DFT results

ZnSc3N (Pm-3m), point defect Va(Sc)^{0}, in the scandium-rich limit by DFT-r2SCAN → energy of formation 2.9 eV